Calculated properties

| crystal | symmetry | functional | remark | bulk-to-shear modulus ratio | compressional wave velocity [km s⁻¹] | shear wave velocity [km s⁻¹] | Debye sound velocity vD [km s⁻¹] | Debye characteristic temperature [K] | κ_min [W/(m K)] |
|---|---|---|---|---|---|---|---|---|---|
| Cu2AuGeS4 | #121 | r2SCAN | metallic, and in good metals electrons carry most of the heat | 3.25 | 4.54 | 2.12 | 2.39 | 266 | 0.68 |